{"compound": "Ti2N2Te", "space_group": "#164", "method": "MACE-MPA-0 (machine-learned potential)", "elastic constant C44 [GPa]": 48.48, "Poisson's ratio (Hill average)": 0.338, "longitudinal speed of sound in a polycrystal [km/s]": 5.113, "transverse speed of sound in a polycrystal [km/s]": 2.528, "elastic Debye temperature [K]": 346.9}